compound & symmetry & system & lab value & method & remark & result \\
\hline
Co3Se4 & C2/m & (001) surface, 16.1 Å film & - & GGA-PBE & - & surface energy 1.02 J/m² \\
BiSbTe3 & R-3m & two-dimensional crystal, 1 ML & - & LDA & - & electron effective mass 0.09 electron masses \\
InP & - & (110) film, about 8 Å thick, with As for the outermost P & - & PBE+D3 & - & ionization energy 4.91 eV \\
Hf2PS2Cl & Pm & two-dimensional crystal, 4-layer slab & - & r²SCAN & doubtful & electron affinity 5.30 eV \\
ordered Ta0.5Nb0.5N & P-6m2 & - & - & GGA-PBE & - & density of states within about 0.4 eV of the Fermi level 0.096 states/eV per atom \\
BN & Fmm2 & sheet, 2 layers & - & HSE06@PBE & - & ionization energy 6.55 eV \\
SnGeSeS3 & Pm & - & - & PBE+D3(BJ) & - & mean distance from Se to its 3 nearest neighbours 2.595 Å; mean distance from S to its 3 nearest neighbours 2.519 Å \\
rocksalt barium telluride(110) surface & - & 19.7 Å thin film & BaTe (cubic, Fm-3m): ionisation energy 4.8 eV (298 K, photoelectric threshold) & GGA-PBEsol & - & ionization energy 3.97 eV \\